Al (Fm-3m), I_i, I on the Al site with the host atom pushed off it, p(I2) = 1 bar, assuming no compound formation
functional: PBEsol on rescaled r2SCAN geometries
remark: not checked against measurements; the small cell strains the interstitial, raising its energy
base-10 logarithm of the solid solubility of iodine at 100 °C in atoms per matrix atom: -74.2
base-10 logarithm of the solid solubility of iodine at 400 °C in atoms per matrix atom: -42.6
base-10 logarithm of the solid solubility of iodine at 800 °C in atoms per matrix atom: -27.9